Simulation summary

We ran DFT-PBEsol on a neutral P vacancy (site 1 of 2) in Cs3KAu2P2 [Pm] (32-atom cell) (remark: doubtful) and found that its M<sub>tot</sub> per cell is 0.250 μ_B and its max. atomic spin moment m<sub>s</sub> is 0.011 μ_B.
We ran DFT-PBEsol on Cr substituting for Ta in Ba2BiTaO6 [R-3] (1 in 4) and found that its M<sub>tot</sub> per cell is 1 μ_B and its max. atomic spin moment m<sub>s</sub> is 0.923 μ_B.
When P<sub>O</sub> (2-fold site) in BaO<sub>8</sub>Cl<sub>2</sub> [Fddd, no. 70] (1 in 32) is calculated with PBEsol+D3(BJ), the M<sub>tot</sub> per cell is 1 μ_B and the max. atomic spin moment m<sub>s</sub> is 0.367 μ_B.
We ran mTASK on Vac<sub>Be</sub><sup>0</sup> in BeO [Pm-3n, no. 223] (48-atom cell) and found that its M<sub>tot</sub> per cell is 2 μ_B and its max. atomic spin moment m<sub>s</sub> is 0.404 μ_B.
When Bi<sub>Ge</sub> in Sr<sub>3</sub>GeO<sub>5</sub> [P-43m, no. 215] (1 in 4) is calculated with DFT-PBEsol, the M<sub>tot</sub> per cell is 1 μ_B and the max. atomic spin moment m<sub>s</sub> is 0.168 μ_B.
We ran DFT-r2SCAN on Vac<sub>Ge</sub><sup>0</sup> (site 7 of 10) in SnGe<sub>5</sub> [P3m1, no. 156] (48-atom cell) (remark: doubtful) and found that its M<sub>tot</sub> per cell is 0.000 μ_B.
We ran B3PW91 on Vac<sub>O</sub><sup>0</sup> (site 3 of 4) in Pb<sub>2</sub>UTeO<sub>8</sub> [P2<sub>1</sub>/c, no. 14] (24-atom cell) and found that its M<sub>tot</sub> per cell is 2 μ_B and its max. atomic spin moment m<sub>s</sub> is 1.503 μ_B.
When a neutral N vacancy in ThNAt [P4/nmm] (24-atom cell) is calculated with rVV10, the M<sub>tot</sub> per cell is 1 μ_B and the max. atomic spin moment m<sub>s</sub> is 0.070 μ_B.